* tetragonal Au5Cu (P4/mmm, #123): MS-PBEl density of states within about 0.2 eV of the Fermi energy 0.272 states/eV per atom
* cubic LiRh2Al (Fm-3m, #225), at the lattice parameters of MnRh2Al: DFT-LDA density of states within about 0.2 eV of the Fermi energy 0.730 states/eV per atom, mean magnitude of the group velocity on the Fermi surface 5.306 10⁵ m/s
* tetragonal TiAgAl2 (P4mm, #99): DFT (PBEsol) density of states within about 0.2 eV of the Fermi energy 0.522 states/eV per atom, mean magnitude of the group velocity on the Fermi surface 3.931 10⁵ m/s, polycrystalline shear modulus in the Voigt-Reuss-Hill approximation 34.78 GPa, VRH Young's modulus 94.19 GPa, C11 156.5 GPa, C12 74.95 GPa
* tetragonal TiVW (P4/nmm, #129): vdW-DF2 density of states within about 0.2 eV of the Fermi energy 1.663 states/eV per atom
* tetragonal V3Pd2 (I4/mmm, #139): r2SCAN meta-GGA density of states within about 0.2 eV of the Fermi energy 0.838 states/eV per atom
* W3CuAl2 (P2/m): DFT (PBEsol) density of states within about 0.2 eV of the Fermi energy 0.497 states/eV per atom, orientationally averaged unscreened plasma frequency 5.522 eV, direction-averaged ρλ 10.10 10⁻¹⁶ Ω m²
* rhombohedral CaRhZn2 (R3m, #160), at the lattice parameters of CaAgZn2: r2SCAN+SOC density of states within about 0.2 eV of the Fermi energy 0.522 states/eV per atom, mean magnitude of the group velocity on the Fermi surface 4.779 10⁵ m/s
* LaCuAl2Ga (I4mm): r2SCAN+SOC density of states within about 0.2 eV of the Fermi energy 0.272 states/eV per atom
* tetragonal CaCu2SiP (I4mm, #107): optB88-vdW density of states within about 0.2 eV of the Fermi energy 0.209 states/eV per atom
* InPbSb (P63mc): WC (remark: doubtful) density of states within about 0.2 eV of the Fermi energy 0.377 states/eV per atom
* tetragonal Ti2FeIr2PdAl2 (P-4m2, #115), (001) in-plane biaxial strain of -1%: LAK density of states within about 0.2 eV of the Fermi energy 0.394 states/eV per atom, spin polarization near the Fermi level 24.12 %, highest spin magnetic moment among all atomic sites 1.908 Bohr magnetons
* NbNi2 (Cmcm), +1.6% biaxial strain in the (001) plane, other dimensions held: rMGGAC (remark: doubtful: the run may have ended in a false, metastable or unconverged electronic or spin state) density of states within about 0.2 eV of the Fermi energy 0.665 states/eV per atom
* Zr3CoNi2Zn3 (P-62m): optB86b-vdW density of states within about 0.2 eV of the Fermi energy 0.879 states/eV per atom, highest spin magnetic moment among all atomic sites 0.000 Bohr magnetons
* orthorhombic Ba2Al3Sn (Pmm2, #25): N12 density of states within about 0.2 eV of the Fermi energy 0.552 states/eV per atom
* Zn3Si (Pmm2), on the lattice of Cu3Si: DFT-LDA density of states within about 0.2 eV of the Fermi energy 0.309 states/eV per atom, mean magnitude of the group velocity on the Fermi surface 11.09 10⁵ m/s
* tetragonal VFePt2 (P4/mmm, #123): WC (remark: doubtful) density of states within about 0.2 eV of the Fermi energy 0.812 states/eV per atom, mean magnitude of the group velocity on the Fermi surface 2.455 10⁵ m/s, spin polarization near the Fermi level -88.56 %, highest spin magnetic moment among all atomic sites 2.482 Bohr magnetons
* tetragonal TiMnRu2 (P4/mmm, #123): r2SCAN meta-GGA density of states within about 0.2 eV of the Fermi energy 0.461 states/eV per atom, mean magnitude of the group velocity on the Fermi surface 4.547 10⁵ m/s, spin polarization near the Fermi level 56.93 %, highest spin magnetic moment among all atomic sites 3.557 Bohr magnetons
* tetragonal Ta3Cu (P4/mmm, #123): DFT (PBEsol) density of states within about 0.2 eV of the Fermi energy 0.944 states/eV per atom, mean magnitude of the group velocity on the Fermi surface 3.527 10⁵ m/s
* tetragonal TiIr2In (P4/mmm, #123), at the lattice parameters of ScIr2In: DFT (PBEsol) density of states within about 0.2 eV of the Fermi energy 0.650 states/eV per atom, mean magnitude of the group velocity on the Fermi surface 3.335 10⁵ m/s, orientationally averaged unscreened plasma frequency 3.901 eV, Drude plasma frequency for light polarized in the basal plane 1.625 eV, ωp ∥ c 6.354 eV, direction-averaged ρλ 15.77 10⁻¹⁶ Ω m²
* tetragonal Sc4In2O (I4/mmm, #139): DFT (PBEsol) density of states within about 0.2 eV of the Fermi energy 0.542 states/eV per atom, polycrystalline shear modulus in the Voigt-Reuss-Hill approximation 34.64 GPa, VRH Young's modulus 91.36 GPa, C11 163.8 GPa, C12 57.20 GPa, C13 42.21 GPa
* rhombohedral SrMgIrGa (R3m, #160): r2SCAN+SOC density of states within about 0.2 eV of the Fermi energy 0.547 states/eV per atom
* hexagonal NbIrCo (P6_3/mmc, #194), under uniaxial strain of +2.4% in the [11-20] direction: HSE06 hybrid DFT density of states within about 0.2 eV of the Fermi energy 0.512 states/eV per atom, ΔE vs. the undeformed cell 8.762 meV/atom, uniaxial stress (+ tensile, − compressive) 8.625 GPa
* TaNiAl (Imma), on the lattice of TaAgAl: r2SCAN meta-GGA density of states within about 0.2 eV of the Fermi energy 1.039 states/eV per atom
* orthorhombic Ti2IrCu5 (C222, #21): DFT (PBEsol) density of states within about 0.2 eV of the Fermi energy 0.576 states/eV per atom, polycrystalline shear modulus in the Voigt-Reuss-Hill approximation 67.64 GPa, VRH Young's modulus 180.7 GPa, Poisson's ratio (Voigt–Reuss–Hill average) 0.335, polycrystalline longitudinal sound velocity 5.271 km/s, speed of sound (shear waves, polycrystal) 2.623 km/s